{"formula": "WAlSe2S2", "sg": "Cmmm, no. 65", "xc": "DFT-PBEsol", "remark": "doubtful: the cell and its end members may not have kept one structure", "energy of mixing from WAlS4 and WAlSe4 in the Cmmm structure [meV/atom]": -23.90}
{"formula": "WAlSe3S", "sg": "Amm2, no. 38", "xc": "DFT-HSE06", "remark": "doubtful: the cell and its end members may not have kept one structure", "energy of mixing from WAlS4 and WAlSe4 in the Cmmm structure [meV/atom]": -38.34}